First-principles data

r2SCAN+rVV10 predicts that Cl8 Hg1 Sn3 Tl2 (space group R3m) has a centre of gravity of the occupied Sn 5s states with respect to the top of the valence band of -4.80 eV, a n(Sn 5p) per atom summed over filled states of 1.3, a n(Cl 3p) per atom summed over filled states of 5.4 and a centre of gravity of the occupied Cl 3p states with respect to the top of the valence band of -2.81 eV. r2SCAN+rVV10 predicts that Ge1 Pu1 Rb1 S4 (space group P-1) has a centre of gravity of the occupied Ge 4s states with respect to the top of the valence band of -10.66 eV, a n(Ge 4p) per atom summed over filled states of 2.2, a n(S 3p) per atom summed over filled states of 4.6 and a centre of gravity of the occupied S 3p states with respect to the top of the valence band of -2.83 eV.